Formula	Symmetry	Functional	Result
Na₂AuSbCl₆	P1	r2SCAN+rVV10	nearest neighbours (Au–Cl) 2.29 Å; nearest neighbours (Sb–Cl) 2.47 Å; nearest neighbours (Na–Cl) 2.72 Å
Sr2YPtO6	P21/c	r²SCAN	states at the Fermi level 0.46 per eV per atom
InPS₄	I4̄	r²SCAN	bulk modulus 22 GPa
Ca4Y3S8	C2/m	r²SCAN	electrons per atom (filled shells, Y 4d) 1.9; electrons per atom (filled shells, S 3p) 5.1; band centre from the Fermi level (filled shells, S 3p) -4.08 eV
ZrRuPdGa	I-4m2	r²SCAN	resistivity times mean free path along worst axis 95.1 ×10⁻¹⁶ Ω m²
C₁₄H₁₀Au₂CuN₆	P2₁/c	r2SCAN+rVV10	electrons per atom (filled shells, N 2p) 3.6; band centre from the valence band top (filled shells, N 2p) -3.72 eV; electrons per atom (filled shells, H 1s) 0.7; band centre from the valence band top (filled shells, H 1s) -6.02 eV
Ta4WGeB2	I4/mcm	r²SCAN	formation energy -0.66 eV/atom
CsRb₂KCl₄	P2/m	r2SCAN + spin-orbit coupling	valence spin splitting 0.00 meV; valence spin splitting coefficient α 0.00 eV Å; conduction spin splitting 0.00 meV; conduction spin splitting coefficient α 0.00 eV Å